crystal, system, theory, remark, result
intermediate species in Ge–Si bond rupture via F⁻ attack on Ge(SiH₃)₃-SiH₃ (a molecular model of SiGe) in aqueous medium, "3 further explicit waters, etchant at 1 mol/L, direct path with no adduct; at this point: with the bond broken and a new group on the center", B3LYP-D4/C-PCM, -, interatomic distance r(Ge-Si) for the bond to the departing group 3.567 Å; internuclear separation R(Ge–F) of the new bond 1.896 Å; angle between the newly bound group and the leaving group at the reaction center 167 deg
Al(N(CH₃)₂)Cl₂ on the Al/Co-terminated CoAl(110) surface, -, rev-vdW-DF2, "this method missed its lab check on binding energies; some starts fell apart, so it may be short-lived", "ΔG_ads (harmonic approximation, 200 °C, 10 Pa) -0.90 eV; ΔG_ads (harmonic approximation, 300 °C, 10 Pa) -0.62 eV; ΔG_ads (harmonic approximation, 400 °C, 10 Pa) -0.34 eV"
reaction SiH2N(C(CH3)(NCH3))(CH3)* → Me-amd* + SiH2* on Sc/Si-terminated ScSi(010) (axes c < a < b), "Me-amd: N,N'-dimethylacetamidinate", optB88-vdW//rev-vdW-DF2, not checked against measurements; the program warned about an electronic state, reaction energy with each species adsorbed separately -0.85 eV
"Si(111), with one H on each top Si atom", "etch step (*Si)Si(OH)3 + H2O(g) → *SiH + Si(OH)4(g) (H2O breaking the last Si-Si back bond), 1.15 nm² cell", r2SCAN+rVV10, the reference surface relaxed to a lower form, difference in zero-point energy between the transition state and the adsorbed state (TS minus adsorbed) -0.02 eV; ZPVE correction to the saddle-point energy relative to isolated reactants 0.09 eV; ZPVE correction to the adsorption energy before reaction 0.11 eV; difference in zero-point vibrational energy between the separated products and the separated reactants 0.00 eV
gaseous CrOF2⁻, "quartet, anion of: difluorooxochromium", ωB97X-D3(BJ), -, "ω_harm (mode 1 of 6, numbered by increasing wavenumber) 133 1/cm; ω_harm (mode 2 of 6, numbered by increasing wavenumber) 168 1/cm; ω_harm (mode 3 of 6, numbered by increasing wavenumber) 242 1/cm; ω_harm (mode 4 of 6, numbered by increasing wavenumber) 531 1/cm; ω_harm (mode 5 of 6, numbered by increasing wavenumber) 612 1/cm; ω_harm (mode 6 of 6, numbered by increasing wavenumber) 975 1/cm"
adsorbed CH₃I on the Ni-terminated (100) surface of δ-Ni₂Si (axis convention b < a < c), -, detailed balance with unit sticking on r2SCAN+rVV10//rev-vdW-DF2, the same calculation in rev-vdW-DF2 missed its lab check on binding energies, log10(kd/s⁻¹) for desorption at 200 °C 2.3; log10(kd/s⁻¹) for desorption at 300 °C 4.5; log10(kd/s⁻¹) for desorption at 400 °C 6.1
an adlayer of Cp on Si-terminated HfSi(210) (axes b < c < a), 2.14 nm² cell, r2SCAN+rVV10//rev-vdW-DF2, not checked against measurements, "mean formation energy per adsorbate at 3.3 per nm², against CH₄(g) and H₂(g) 5.34 eV; mean formation energy per adsorbate at 3.7 per nm², against CH₄(g) and H₂(g) 5.40 eV"
"O vacancy with extra NH, near the a-HfO₂/a-In₂O₃ interface", "in the amorphous HfO₂, 1.0 Å away from interface 1", DFT (r2SCAN), one site in one model; a lower structure may be missing; the passivant doesn't stay bonded at the defect; not checked against measurements, "binding energy (positive if bound) relative to a free NH radical, charge +2 before and after 2.42 eV"